Computed values

Formula & Symmetry & Theory & Energy of mixing from Sn2PtS4Se2 and Ti2PtS4Se2 in the Cm structure [meV/atom] \\
\hline
TiSnPtS$_4$Se$_2$ & Cm & RPA@r²SCAN & 12.83 \\